{"compound": "tetragonal Ag2ZrIn", "space_group": "P4mm", "method": "r²SCAN", "principal component of the electric field gradient at the zirconium site [×10²¹ V/m²]": 4.53, "EFG asymmetry (Zr)": 0.00, "unsigned quadrupole coupling constant (QCC) of Zr [MHz]": 19.3, "highest NQR transition frequency for Zr [MHz]": 5.78, "principal component of the electric field gradient at the indium site [×10²¹ V/m²]": -3.39, "EFG asymmetry (In)": 0.00}
{"compound": "monoclinic RbTlCoBr4", "space_group": "P21/m", "method": "r2SCAN+U+rVV10", "paramagnetic Curie–Weiss temperature [K]": -7.8}
{"compound": "YRhF7", "space_group": "P21/c", "method": "r²SCAN", "average partial charge on yttrium by Bader partitioning [e]": 2.45, "average partial charge on rhodium by Bader partitioning [e]": 2.09, "average partial charge on fluorine by Bader partitioning [e]": -0.65}
{"compound": "TiW2Cr", "space_group": "F-43m", "method": "r²SCAN", "average partial charge on titanium by Bader partitioning [e]": 1.24, "average partial charge on tungsten by Bader partitioning [e]": -0.70, "average partial charge on chromium by Bader partitioning [e]": 0.17}
{"compound": "chalcopyrite lithium aluminum telluride", "method": "r2SCAN+rVV10 shifted to the HSE06 gap", "refractive index extrapolated to infinite wavelength": 2.40, "high-frequency dielectric constant ε∞": 5.76, "589 nm refractive index": 2.56, "long-wavelength refractive-index anisotropy": 0.012, "optical anisotropy Δn (589 nm)": 0.025, "Abbe no.": 12}
{"compound": "monoclinic LiCuPdF6", "space_group": "Pc", "method": "r2SCAN+U", "mean atoms-in-molecules (AIM) basin volume for Li [Å3]": 3.0, "mean atoms-in-molecules (AIM) basin volume for Cu [Å3]": 9.0, "mean atoms-in-molecules (AIM) basin volume for Pd [Å3]": 12.3, "mean atoms-in-molecules (AIM) basin volume for F [Å3]": 13.0}
{"compound": "Sr2YMn2GaO7", "space_group": "Ima2", "method": "r2SCAN+U", "principal component of the electric field gradient at the manganese site [×10²¹ V/m²]": 10.2, "EFG asymmetry (Mn)": 0.20, "unsigned quadrupole coupling constant (QCC) of Mn [MHz]": 81.1, "highest NQR transition frequency for Mn [MHz]": 24.1, "principal component of the electric field gradient at the gallium site [×10²¹ V/m²]": -8.12, "EFG asymmetry (Ga)": 0.04}
{"compound": "monoclinic Ba3AsOCl", "space_group": "P21/m", "method": "r2SCAN+rVV10 shifted to the HSE06 gap", "refractive index extrapolated to infinite wavelength": 2.28, "high-frequency dielectric constant ε∞": 5.20, "589 nm refractive index": 2.63, "long-wavelength refractive-index anisotropy": 0.113, "optical anisotropy Δn (589 nm)": 0.493, "direct-transition absorption onset at α = 1 × 10⁴ cm⁻¹ [eV]": 2.13}